DFT results

According to DFT (r2SCAN), an Ir-on-Co substitution (8-fold site) in tetragonal FeCo$_3$Al$_2$ in #123 (substituted fraction x = 1/12) has a DOS near E$_F$ (about ±0.4 eV) of 0.255 states/eV per atom, a degree of spin polarisation around E$_F$ of 21.98 %, a net spin magnetisation per cell of 20.88 μB and a largest single-site spin moment (m$_{max}$) of 2.969 μB.

According to HSE12, Cd3ZnSTe3 in R3m has a theoretical band gap of 1.41 eV.

At the DFT-PBEsol level, Ag4Hg2Ge2PS7 in Imm2 (close pair) shows an E$_{int}$ of the pair (< 0 for attraction) of 0.122 eV.

At the hybrid DFT (HSE06) level, the (10-10) surface of LaAg3Sb2 in P-3m1 (4.0 Å film) (remark: doubtful) shows a work function φ of 3.95 eV.

According to DFT-PBEsol, the hexagonal Fe$_3$Al$_2$Ge(10-10) surface in #194 (4.2 Å thin film) has a work function φ of 4.54 eV.

At the HSE12s level, neutral Sn on the Zr site in a sheet of ZrSnS$_4$ (calculated in a cell of 36 atoms) shows a theoretical largest spacing between adjacent energy levels near the Fermi level of 2.070 eV and a theoretical E$_{gap}$ (HOMO-LUMO) of 2.070 eV.

According to SCAN+rVV10, MgGaAlSe3Te in P1 (remark: doubtful: the cell isn't fully relaxed) has a m$_e$* of 0.24 mₑ.

According to TM, the cubic Zr$_4$CuSe$_4$S$_4$(0 0 1) surface in #216 (15.6 Å thin film) (remark: doubtful: it includes the strain energy of another functional's geometry) has a surface energy of 0.54 J/m².

At the HSE12s level, the trigonal Hf$_2$CuZn$_6$(0001) surface in #164 (11.1 Å thin film) shows a theoretical band gap of 0.00 eV.

At the SCAN level, orthorhombic PbGeO$_4$ in #30 (remark: doubtful: it includes the strain energy of another functional's geometry) shows a formation energy per atom of -1.33 eV/atom.

At the hybrid DFT (HSE06) level, Cr4SnS8 in F-43m shows a magnetic moment per atom of 0.92 μB/atom.

At the DFT (r2SCAN) level, monoclinic La$_2$FeRhGe$_4$ in #6 shows an average volume per atom of 19.9 Å^3/atom.

According to HSE12, the monoclinic PdAuAg$_4$(1 0 0) surface in #12 (17.0 Å thin film) (remark: doubtful: it includes the strain energy of another functional's geometry) has a surface energy of 0.93 J/m².

According to MACE-MPA-0 (machine-learned potential), an In-on-Ag substitution (site 4 of 5) in rhombohedral Ag$_5$Al$_3$ in #160 (substituted fraction x = 1/20) has a ΔE$_{sub}$ of 0.17 eV.

According to r2SCAN+rVV10, orthorhombic NiAu$_2$CuSn$_2$ in #71 has a DOS near E$_F$ (about ±0.2 eV) of 0.409 states/eV per atom.

At the HSEsol level, monoclinic TlInF$_3$ in #12 shows a theoretical direct band gap of 3.595 eV.

At the DFT (r2SCAN) level, the tetragonal ZrFe$_4$Si$_2$(0 0 1) surface in #136 (9.2 Å thin film) shows a work function φ of 4.53 eV.

At the DFT-PBEsol level, hexagonal Hf$_3$Pt$_2$NiAl$_3$ in #189 shows a c$_{33}$ of 217.1 GPa, a c$_{44}$ of 110.8 GPa, a ν (Hill average) of 0.289, a polycrystalline longitudinal sound velocity of 4.849 km s⁻¹, an aggregate shear-wave velocity V$_S$ of 2.640 km s⁻¹ and a Debye temperature from elastic constants of 344.1 K.

According to DFT-PBEsol, Ca3Zn2Ge4 in C2/m has a Debye temperature from elastic constants of 342.4 K.

According to DFT (r2SCAN), the orthorhombic SnGe$_2$Se$_2$Te(1 1 0) surface in #36 (17.1 Å thin film) has a theoretical direct band gap of 1.008 eV.

According to HSE12s, triclinic Zr$_2$Ti$_2$Se$_5$Te$_3$ in #1 has a DOS near E$_F$ (about ±0.4 eV) of 0.182 states/eV per atom.

At the DFT-PBEsol level, MoPd3Se8 in R-3 shows a DOS near E$_F$ (about ±0.4 eV) of 0.580 states/eV per atom.

At the DFT-PBEsol level, orthorhombic GdSn$_2$ in #63 shows a formation energy per atom of -0.70 eV/atom.

According to vdW-DF-cx, a sheet of LiZnCl3 in C2/m (1 layer) has an ionization potential (IP) of 7.94 eV.